DFT results

crystal, functional, energy above the strain-free binary end members [meV per cation]
C-doped Al35Ga9B4N48, HSE (32% exact exchange), 158